Calculated properties

formula; symmetry; method; result
In2AlN3; I-4m2; PBE+D3; "shear modulus (Hill average) 62.41 GPa; Young's modulus (Hill average) 163.3 GPa; elastic constant C11 249.0 GPa; elastic constant C12 57.78 GPa; elastic constant C13 119.7 GPa"
Hg2Zn5STe6; R3m; Stillinger-Weber (force field); "shear modulus (Hill average) 18.04 GPa; Young's modulus (Hill average) 48.48 GPa; elastic constant C11 73.12 GPa; elastic constant C12 39.12 GPa; elastic constant C13 38.88 GPa; elastic constant C33 87.38 GPa"